* MgYIr4 (space group F-43m): MACE-MPA-0 (machine-learned potential) lowest ω_opt(Γ) (< 0 if imaginary) 51.76 cm⁻¹
* C2H6Br5SeTa (space group Cmc21), at 4 GPa: r²SCAN+D3(BJ) lowest ω_opt(Γ) (< 0 if imaginary) -41.54 cm⁻¹